Simulation summary

Compound & System & Theory & Remark & Result \\
\hline
m-hafnia & N(O)-Cu(i) associate, charge -1, spin 1/2, on the O site with 4 Hf at a mean 2.20 Å, about C1 symmetry, nucleus: O with 4 Hf at 2.11 to 2.29 Å, 2.87 Å from the atom with the most spin & HSE06 & this charge is never the stable one & isotropic ¹⁷O hyperfine coupling a -16.4 MHz; axial ¹⁷O hyperfine coupling b (A∥ = a + 2b) -7.82 MHz; quadrupole coupling eQVzz/h of ¹⁷O -0.46 MHz; field-gradient asymmetry η 0.16; net spin on the atom (in its Voronoi cell) 0.069 electrons; net s spin on the atom (in its PAW sphere) 0.002 electrons \\
sapphire (aluminum oxide) & Ni(Al), charge -2, spin 1/2, about C1 symmetry, nucleus: O with 3 Al at 1.77 to 1.87 Å, 2.37 Å from the atom with the most spin & DD-PBE0 on HSE06 geometries & - & isotropic ¹⁷O hyperfine coupling a -0.28 MHz; axial ¹⁷O hyperfine coupling b (A∥ = a + 2b) -1.25 MHz; quadrupole coupling eQVzz/h of ¹⁷O 3.14 MHz; net spin on the atom (in its Voronoi cell) 0.001 electrons \\